Computed values

| crystal | symmetry | system | functional | remark | result |
|---|---|---|---|---|---|
| BaSrRu2O6 | Imm2 | +1.5% uniaxial strain along [001], other dimensions held | HSE06 | - | calculated energy gap 0.0 eV |
| tetragonal MgPbSeTe | P4mm, no. 99 | - | TASK | - | m$_{h}$* (harmonic average over directions) 0.176 mₑ |
| C14 Laves phase Co$_{2}$Ta | - | uniaxial strain ε = +3% along [11-20] | PBEsol | - | density of states N(E) averaged over approximately E$_{F}$ ± 0.4 eV 1.445 states/eV per atom; total energy per atom referenced to zero strain 11.64 meV atom⁻¹; uniaxial stress (tension positive) 10.02 GPa |
| SrCu4Sn2 | I4/mcm | +2.4% biaxial strain in the (001) plane, other dimensions held | r2SCAN | doubtful | total energy per atom referenced to zero strain 11.20 meV atom⁻¹ |
| monoclinic Al$_{3}$In$_{3}$As$_{4}$Sb$_{2}$ | Cm, no. 8 | - | r2SCAN | - | ΔH$_{f}$ -0.4 eV/atom |
| tetragonal Ga$_{4}$Cu$_{8}$Mn$_{2}$TiSc | I4/mmm, no. 139 | - | PBEsol | - | density of states N(E) averaged over approximately E$_{F}$ ± 0.4 eV 0.372 states/eV per atom; spin polarisation of the electronic states near the Fermi level 7.04 %; maximum site-projected spin moment 3.492 μB |
| tetragonal WNi$_{8}$ intermetallic | I4/mmm, no. 139 | uniaxial strain ε = +2.4% along [100] | MEAM (force field) | - | mean atomic volume 11 Å³ per atom |
| SnHfBr6 | C2/m | - | vdW-DF | - | bulk modulus K 14 GPa |